DFT results

Compound, Space group, Theory, Cell volume per atom [Å³/atom]
Al1 Cr2 F15 Y2, R-3, r²SCAN, 13.7